Calculated properties

added oxygen atom in amorphous TiSi, in one cell, at the most stable site, with nearby atoms Ti 1.99, Ti 2.01, Ti 2.01, Ti 2.03 Å away, without zero-point energy / r2SCAN (remark: not checked against measurements; a site's energy may be too low, if the glass itself settled; a most stable site has a host atom moved to another place, and a lower one may have been missed; a learned potential made the glass) / solution energy at the most stable site (per atom, from triplet O2 gas) -4.06 eV
an extra O atom in amorphous Ta36Si14N50, in one cell, at the most stable site, with nearby atoms Ta 2.09, Ta 2.23, Ta 2.26, Ta 2.42 Å away, without zero-point energy / PBEsol on rescaled r²SCAN geometries (remark: not checked against measurements; a cell of the glass isn't fully settled; a most stable site has a host atom moved to another place, and a lower one may have been missed; a learned potential made the glass) / solution energy at the most stable site (per atom, from triplet O2 gas) -4.17 eV
added argon atom in amorphous TaN, mean over cells, without zero-point energy / PBEsol on rescaled r²SCAN geometries (remark: not checked against measurements; a most stable site has a host atom moved to another place, and a lower one may have been missed; a learned potential made the glass) / solution energy at the most stable site (per atom, from Ar gas) 3.33 eV
added chlorine atom in amorphous W₂C, in one cell, at the most stable site, with nearby atoms W 2.38, W 2.44, W 2.47, W 2.82, W 3.04, W 3.04 Å away, without zero-point energy / RPBE on rescaled r²SCAN geometries (remark: not checked against measurements; a most stable site has a host atom moved to another place, and a lower one may have been missed; a learned potential made the glass) / solution energy at the most stable site (per atom, from Cl2 gas) 2.11 eV
an extra H atom in amorphous Ru37Ta37N26, mean over cells, without zero-point energy / r2SCAN (remark: not checked against measurements; a learned potential made the glass) / solution energy at the most stable site (per atom, from H2 gas) -0.32 eV
an extra Cl atom in amorphous Ir45Ta55, in one cell, at the most stable site, with nearby atoms Ta 2.41, Ta 2.42, Ta 2.49, Ta 2.52, Ta 2.52, Ta 2.69 Å away, without zero-point energy / PBEsol on rescaled r²SCAN geometries (remark: not checked against measurements; the glass itself settled at a site, which makes this unsure; a most stable site has a host atom moved to another place, and a lower one may have been missed; a learned potential made the glass) / solution energy at the most stable site (per atom, from Cl2 gas) 0.25 eV
added fluorine atom in amorphous Ti₄₂C₁₇N₄₁, mean over cells, without zero-point energy / PBEsol on rescaled r²SCAN geometries (remark: not checked against measurements; a site's energy may be too low, if the glass itself settled; a cell of the glass isn't fully settled; a most stable site has a host atom moved to another place, and a lower one may have been missed; the glass itself settled at a site, which makes this unsure; a learned potential made the glass) / solution energy at the most stable site (per atom, from F2 gas) -4.30 eV
an extra Cl atom in amorphous Ru37Ta37N26, in one cell, at the most stable site, with nearby atoms N 2.64, Ta 2.64, Ta 2.66, Ta 2.69, N 2.77, Ta 2.82, N 2.88, N 2.89, N 2.90, Ta 2.92, Ta 3.36 Å away, without zero-point energy / RPBE on rescaled r²SCAN geometries (remark: not checked against measurements; a learned potential made the glass) / solution energy at the most stable site (per atom, from Cl2 gas) -0.67 eV
added fluorine atom in amorphous TaC, in one cell, at the most stable site, with nearby atoms Ta 2.20, Ta 2.20, Ta 2.21 Å away, without zero-point energy / RPBE on rescaled r²SCAN geometries (remark: not checked against measurements; a site's energy may be too low, if the glass itself settled; a most stable site has a host atom moved to another place, and a lower one may have been missed; a learned potential made the glass) / solution energy at the most stable site (per atom, from F2 gas) -3.21 eV
added oxygen atom in amorphous MoN, in one cell, at the most stable site, with nearby atoms Mo 2.11, Mo 2.12, Mo 2.12, Mo 2.15 Å away, without zero-point energy / RPBE on rescaled r²SCAN geometries (remark: not checked against measurements; a most stable site has a host atom moved to another place, and a lower one may have been missed; a learned potential made the glass) / solution energy at the most stable site (per atom, from triplet O2 gas) -2.39 eV
added carbon atom in amorphous TaC, in one cell, at the most stable site, with nearby atoms Ta 2.12, Ta 2.16, Ta 2.27, Ta 2.29, Ta 2.34 Å away, without zero-point energy / r2SCAN (remark: not checked against measurements; a learned potential made the glass) / solution energy at the most stable site (per atom, from diamond) -0.11 eV
added sulfur atom in amorphous W₂N, in one cell, at the most stable site, with nearby atoms W 2.35, W 2.37, W 2.47, W 2.49, W 2.53, N 2.62, N 2.66 Å away, without zero-point energy / RPBE on rescaled r²SCAN geometries (remark: not checked against measurements; a site's energy may be too low, if the glass itself settled; a cell of the glass isn't fully settled; a most stable site has a host atom moved to another place, and a lower one may have been missed; a learned potential made the glass) / solution energy at the most stable site (per atom, from triplet S2 gas) -1.22 eV
an extra He atom in amorphous TaN, in one cell, at the most stable site, with nearby atoms N 2.38, N 2.52, N 2.53, N 2.58, Ta 2.64, N 2.67, N 2.70, Ta 2.77, Ta 2.87, Ta 3.02, Ta 3.12, Ta 3.12, Ta 3.18, Ta 3.35, Ta 3.36 Å away, without zero-point energy / PBEsol on rescaled r²SCAN geometries (remark: not checked against measurements; a learned potential made the glass) / solution energy at the most stable site (per atom, from He gas) 0.64 eV
added chlorine atom in amorphous Ru₈₀P₂₀, in one cell, at the most stable site, with nearby atoms Ru 2.34, Ru 2.37, Ru 2.40, Ru 2.54, Ru 2.62, Ru 2.98 Å away, without zero-point energy / r2SCAN (remark: not checked against measurements; a site's energy may be too low, if the glass itself settled; a most stable site has a host atom moved to another place, and a lower one may have been missed; a learned potential made the glass) / solution energy at the most stable site (per atom, from Cl2 gas) 1.49 eV
an extra C atom in amorphous Ta50C25N25, in one cell, at the most stable site, with nearby atoms C 1.46, Ta 2.14, Ta 2.28, Ta 2.39, Ta 2.46, Ta 2.47, Ta 2.68 Å away, without zero-point energy / PBEsol on rescaled r²SCAN geometries (remark: not checked against measurements; a learned potential made the glass) / solution energy at the most stable site (per atom, from diamond) -0.44 eV
added argon atom in amorphous TiN, mean over cells, without zero-point energy / PBEsol on rescaled r²SCAN geometries (remark: not checked against measurements; the glass itself settled at a site, which makes this unsure; a most stable site has a host atom moved to another place, and a lower one may have been missed; a site's energy may be too low, if the glass itself settled; a learned potential made the glass) / solution energy at the most stable site (per atom, from Ar gas) 2.24 eV